DFT results

| compound | symmetry | system | theory | remark | ΔE_sub [eV] |
|---|---|---|---|---|---|
| BaScO2I | C2/c, no. 15 | S_I, substituted fraction x = 1/6 | r²SCAN | doubtful: it includes the strain energy of another functional's geometry | 2.45 |
| Mg14ZnGa | Amm2, no. 38 | Au_Mg (site 7 of 7), substituted fraction x = 1/28 | r2SCAN+D4 | doubtful: it includes the strain energy of another functional's geometry | -1.37 |